{"compound": "clean α-Al2O3(0001)", "system": "O atom (in C3H9OSi; bonded to C and Si, and to Al of the surface) of reacted SiMe3(OMe) (split into C3H9OSi (on Al and O) and CH3 (on Al)), adsorption density 0.73 nm⁻²", "method": "HSE06 ΔSCF on r2SCAN+rVV10 geometries", "remark": "not checked against measurements; other products may be lower", "core-level O 1s binding-energy shift (relative to O bonded to C and Si in gaseous SiMe3(OMe)) [eV]": 1.02}
{"compound": "nitrided SiO2 film on the polar 4H-SiC surfaces", "system": "O atom (bonded to 3 Si at 1.75 to 1.83 Å; 4.5 Å from the defect's centre; 3.3 Å into the amorphous SiO2 from the interface at the Si face (0001) of 4H-SiC) at an O vacancy (charge +2; 5.4 Å into the amorphous SiO2 from the interface at the Si face (0001) of 4H-SiC) in a stack", "method": "HSE06 ΔSCF", "remark": "atoms' shifts narrowly missed their lab check; one small model of the interface; atoms move off their sites", "O 1s BE shift vs. the same atom without the defect [eV]": 2.98}
{"compound": "Ir(111) slab with a p(2×2) array of O adatoms in threefold fcc positions (¼ monolayer)", "system": "O atom (in C10H10Co2O4; bonded to C; O-C 1.18 Å; one of 2 alike) of reacted dicobalt hexacarbonyl tert-butylacetylene (split into C10H10Co2O4 (on Ir), CO (on Ir and O) and CO2 (with O from the slab, with no bond to the surface)), adsorption density 0.98 nm⁻²", "method": "PBEsol ΔSCF on r2SCAN+rVV10 geometries", "remark": "not checked against measurements; other products may be lower", "core-level O 1s binding-energy shift (relative to O bonded to C in gaseous CCTBA, after adding the adsorbate-free surface's work function) [eV]": -3.18}
{"compound": "layer of (001)-oriented m-HfO2 with an amorphous SiO2 underlayer", "system": "O atom (bonded to 2 Si at 1.62 to 1.64 Å with an angle of 135°; 5.5 Å from the defect's centre; 3.7 Å into the amorphous SiO2 from the interface) at an O vacancy (charge -1; spin moment 1 μB; 0.5 Å into the monoclinic HfO2 from the interface) in a stack", "method": "r2SCAN ΔSCF on HSE06 geometries", "remark": "atoms' shifts narrowly missed their lab check; one small model of the interface; the mean of any spin-split line; includes this model's interface dipole", "O 1s XPS chemical shift from the mean line inside the monoclinic HfO2 layer of the defect-free stack [eV]": 1.35}
{"compound": "reduced-density amorphous InGaZnO4 (ρ = 4.75 g cm⁻³)", "system": "O atom (neighbours Ga at 1.77 Å (which has 4 O), Zn at 2.03 Å (4 O), In at 2.14 Å (5 O)), defect-free, melt-quenched sample 3", "method": "r2SCAN ΔSCF", "remark": "not checked against measurements; a learned potential made the glass", "O 1s core-level shift (CLS) from the mean O binding energy in the pristine film [eV]": -0.08}
{"compound": "β-Ga2O3", "system": "S substituting for O, charge 0, on the O site with 3 Ga at 1.84 to 1.94 Å, atom: O with 3 Ga at 1.85 to 1.95 Å, 2.8 Å from the defect", "method": "r2SCAN ΔSCF", "remark": "such values missed their lab check", "O 1s binding energy shift with respect to the corresponding site in the pristine bulk [eV]": -0.18, "O 1s binding energy minus its site-averaged value in the defect-free lattice [eV]": -0.40, "initial-state contribution to the O 1s core-level shift relative to the same site in the perfect crystal [eV]": -0.14, "final-state relaxation contribution to the O 1s BE shift from the perfect-lattice value at the same site [eV]": -0.04}
{"compound": "amorphous In-Ga-Zn-O (In:Ga:Zn = 1:3:2)", "system": "O atom (neighbours Ga at 1.98 Å (which has 5 O), Zn at 1.98 Å (4 O), Ga at 2.02 Å (3 O), Zn at 2.05 Å (4 O); 3.27 Å from the defect) at an O vacancy holding one H (charge -1; as H on metal; the missing O was bonded to 1 In, 1 Ga and 2 Zn; nearest metals Zn at 1.4 Å, Ga at 1.6 Å, Zn at 2.3 Å, In at 2.4 Å and Ga at 3.4 Å)", "method": "r2SCAN ΔSCF", "remark": "not checked against measurements; a learned potential made the glass; it may ionize in a larger cell; metals trap two of the electrons, and in HSE06 such forms are almost never as stable as charge +1; without the cell's charged background, about 0.2 eV higher per unit of positive charge", "O 1s core-level shift (CLS) from the mean O binding energy in the pristine film [eV]": 0.09}
{"compound": "ordered Hf0.5Zr0.5O2", "space_group": "Pc", "system": "Hf-site vacancy next to W substituting for Hf, polar orthorhombic phase, Hf and Zr in alternate (001) planes, charge -2, atom: O with 2 Zr at 2.06 to 2.09 Å and 1 Hf at 2.12 Å, 2.3 Å from the defect", "method": "PBEsol ΔSCF on r2SCAN geometries", "remark": "such values missed their lab check", "O 1s binding energy shift with respect to the corresponding site in the pristine bulk [eV]": -1.03, "O 1s binding energy minus its site-averaged value in the defect-free lattice [eV]": -0.81}
{"compound": "a-HfO2 and a-SiO2 between two TiN(001) electrodes (+1.7 O/nm²)", "system": "O atom (bonded to 1 Ti at 1.96 Å and 2 Hf at 2.00 to 2.13 Å; 2.7 Å from the defect's centre; 1.9 Å into the amorphous HfO2 from the electrode's outer plane) at interstitial F (1.8 Å into the amorphous HfO2 from the electrode's outer plane) in a stack", "method": "r2SCAN ΔSCF", "remark": "atoms' shifts narrowly missed their lab check; one small model of the interface; includes a wider rearrangement of the stack", "O 1s BE shift vs. the same atom without the defect [eV]": -0.37}
{"compound": "Al2O3/Al0.25Ga0.75N(0001)", "system": "O atom (bonded to 3 Al at 1.79 to 2.02 Å; 2.0 Å from the defect's centre; 4.1 Å into the amorphous Al2O3 from the interface at the Ga face (0001) of Al0.25Ga0.75N) at an O vacancy (charge 0; 4.8 Å into the amorphous Al2O3 from the interface at the Ga face (0001) of Al0.25Ga0.75N) in a stack", "method": "HSE06 ΔSCF", "remark": "atoms' shifts narrowly missed their lab check; one small model of the interface; the glass has partly ordered; atoms move off their sites", "core-level shift (CLS) of O 1s from its mean binding energy inside the pristine (defect-free) amorphous Al2O3 [eV]": -0.68}
{"compound": "alpha-quartz SiO2", "space_group": "P3221", "system": "C on Si's site next to Ge on Si's site, charge 0, atom: O with 1 C at 1.41 Å and 1 Ge at 1.77 Å, 1.4 Å from the defect", "method": "HSE06 ΔSCF on r2SCAN geometries", "remark": "such values missed their lab check", "ΔBE(O 1s) vs. defect-free bulk [eV]": 0.28}
{"compound": "orthorhombic HfO2(100) on amorphous Al2O3", "system": "O atom (bonded to 2 Al at 1.83 to 1.98 Å and 2 Hf at 2.12 to 2.25 Å; at the interface) in a stack", "method": "PBEsol ΔSCF on HSE06 geometries", "remark": "atoms' shifts narrowly missed their lab check; one small model of the interface", "O 1s core-level shift (CLS) from the average BE inside the orthorhombic HfO2 layer [eV]": 0.86, "initial-state part of the O 1s shift (relative to the mean line inside the orthorhombic HfO2) [eV]": 0.36, "final-state (screening) part of the O 1s shift (relative to the mean line inside the orthorhombic HfO2) [eV]": 0.50}
{"compound": "amorphous In-Ga-Zn-O (In:Ga:Zn = 4:1:1)", "system": "O atom (of a hydroxyl; neighbours Ga at 1.90 Å (which has 4 O), Zn at 2.10 Å (5 O); H at 0.977 Å; 0.98 Å from the defect) at interstitial H (charge -1; as a hydroxyl; nearest metals Ga at 2.3 Å, In at 2.4 Å, In at 2.6 Å, Zn at 2.7 Å and In at 2.7 Å)", "method": "HSE06 ΔSCF on r2SCAN geometries", "remark": "a learned potential made the glass; metals trap two of the electrons, and in HSE06 such forms are almost never as stable as charge +1; without the cell's charged background, about 0.2 eV higher per unit of positive charge", "O 1s core-level shift (CLS) from the mean O binding energy in the pristine film [eV]": 1.35}
{"compound": "clean Ru(0001)", "system": "O atom (bonded to S, and to Ru of the surface; one of 2 alike) of intact adsorbed SO2, adsorption density 0.99 nm⁻²", "method": "RPBE ΔSCF on r2SCAN+rVV10 geometries", "remark": "not checked against measurements", "O 1s binding energy shift relative to O bonded to S in gas-phase SO2 (work function of the adsorbate-free surface added) [eV]": -4.60}
{"compound": "amorphous indium zinc oxide with an atomic In:Zn ratio of 1:3", "system": "O atom (neighbours Zn at 2.08 Å (which has 5 O), Zn at 2.09 Å (5 O), In at 2.10 Å (5 O), In at 2.12 Å (5 O)), defect-free, melt-quenched sample 2", "method": "HSE06 ΔSCF on r2SCAN geometries", "remark": "not checked against measurements; a learned potential made the glass", "O 1s core-level shift (CLS) from the mean O binding energy in the pristine film [eV]": -0.37}
{"compound": "monoclinic ZrO2", "system": "Al substituting for Zr, charge -1, atom: O with 1 Al at 2.04 Å and 3 Zr at 2.14 to 2.29 Å, 2.0 Å from the defect", "method": "r2SCAN ΔSCF", "remark": "such values missed their lab check", "O 1s binding energy shift with respect to the corresponding site in the pristine bulk [eV]": -0.43, "O 1s binding energy minus its site-averaged value in the defect-free lattice [eV]": -0.20, "initial-state contribution to the O 1s core-level shift relative to the same site in the perfect crystal [eV]": -0.49, "final-state relaxation contribution to the O 1s BE shift from the perfect-lattice value at the same site [eV]": 0.06}